1. cubic K₂YIO₆ in Fm3̄m, no. 225: DFT-r2SCAN mean Bader basin volume (K) 16.9 Å³, mean Bader basin volume (Y) 12.3 Å³, mean Bader basin volume (I) 8.1 Å³, mean Bader basin volume (O) 14.2 Å³
2. HfMnSi2 in Pbam: DFT-r2SCAN mean Bader basin volume (Hf) 13.3 Å³, mean Bader basin volume (Mn) 11.6 Å³, mean Bader basin volume (Si) 16.3 Å³